Simulation summary

| formula | symmetry | case | functional | remark | result | experimental value |
|---|---|---|---|---|---|---|
| Mg2SnGeN4 | Pc | - | DFT (PBEsol) | - | mean distance from Ge to its 4 nearest neighbours 1.893 Å | - |
| La3Sc | Imm2 | (100) facet, 5.4 Å slab | PET-OMat-S (machine-learned potential) | - | surface energy 0.76 J/m2 | - |
| Ti2WSSe5 | - | atomically thin sheet | PET-OMAD-S (machine-learned potential) | - | formation energy -0.88 eV/atom | - |
| Li4Mg | C2/m | (100) facet, 6.8 Å slab | DFT-LDA | - | density of states within about 0.2 eV of the Fermi level 0.533 states/eV per atom | - |
| WMoN2 | P-3m1 | (10-10) facet, 9.8 Å slab | r2SCAN+D3(BJ) | - | work function 4.31 eV | - |
| bcc Fe | Im-3m | (001) surface, 4.2 Å film | DFT (PBEsol) | - | density of states within about 0.2 eV of the Fermi level 1.244 states/eV per atom; spin polarisation near the Fermi level -70.15 %; largest spin moment on one atom 2.917 μB | - |
| MoMn | Cmmm | - | DFT (PBEsol) | doubtful: it includes the strain energy of another functional's geometry | formation energy 0.14 eV/atom | - |
| Zr4As5P3 | Pm | - | DFT (PBE) | doubtful: it includes the strain energy of another functional's geometry | formation energy -0.90 eV/atom | - |
| TaSnS4 | P2/m | atomically thin sheet, number of layers: 1 | r2SCAN+D3(BJ) | - | formation energy -0.78 eV/atom | - |
| GeSiO4 | C2221 | (110) surface, 5.1 Å film | HSE06@PBE | - | calculated band gap 6.10 eV | - |
| SiGe | Iba2 | - | r2SCAN+rVV10 | doubtful: it includes the strain energy of another functional's geometry | formation energy 0.18 eV/atom | - |
| Zr3TiTe4P2 | - | atomically thin sheet | DFT (PBEsol) | - | mean distance to the nearest neighbour 2.660 Å; height between the outermost atoms 6.598 Å; lattice constant a 3.728 Å; lattice constant b 6.461 Å; mean distance from Ti to its 6 nearest neighbours 2.648 Å; mean distance from Zr to its 6 nearest neighbours 2.734 Å | - |
| NbP | I4_1md | (110) facet, 3.5 Å slab | MACE-MPA-0+D3(BJ) (machine-learned potential) | - | surface energy 2.51 J/m2 | - |
| Ni3Fe | I4/mmm | (100) facet, 7.1 Å slab | DFT (PBE) | - | work function 4.68 eV | - |
| TiNbRu4Al2 | P4/mmm | neutral Va_Nb, 32-atom supercell, elemental reference states | DFT (PBEsol) | - | formation energy 4.84 eV | - |
| InAlSb2 | R3m | (11-20) facet, 4.5 Å slab | r2SCAN meta-GGA | doubtful: it includes the strain energy of another functional's geometry | surface energy 0.44 J/m2 | - |
| MoFeP | Pnma | (010) surface, 7.3 Å film | DFT (PBEsol) | doubtful | surface energy 3.19 J/m2 | - |
| CeAsS | P4/nmm | - | r2SCAN meta-GGA | - | density of states within about 0.4 eV of the Fermi level 1.280 states/eV per atom; spin polarisation near the Fermi level 81.83 %; largest spin moment on one atom 0.714 μB | - |
| Te-I | - | (10-11) facet, 8.4 Å slab | revTPSS | - | calculated band gap 0.00 eV | bulk Te (P3121): band gap 0.33 eV (0 K) |
| GeSi2C2Sn | Cm | (010) facet, 3.4 Å slab | r2SCAN meta-GGA | - | ionization energy 5.18 eV | - |
| TiSnAs2Te2 | Imm2 | (100) surface, 7.3 Å film | DFT (PBE) | - | density of states within about 0.2 eV of the Fermi level 0.365 states/eV per atom | - |
| ScInN2 | P2/m | O_N (site 4 of 4), substituted fraction x = 1/12 | DFT (PBEsol) | - | lattice constant a 5.586 Å; lattice constant b 3.232 Å; lattice constant c 7.916 Å; mean distance from the doped site to its 6 nearest neighbours 2.319 Å; change in volume per atom 0.252 % | - |
| Hf3VO8 | C2/m | - | PET-OMat-S (machine-learned potential) | - | volume 12.1 Å³/atom | - |
| delafossite CuInO2 | R-3m | (11-20) facet, 6.7 Å slab | PBE+D3 | doubtful: it includes the strain energy of another functional's geometry | surface energy 1.07 J/m2 | - |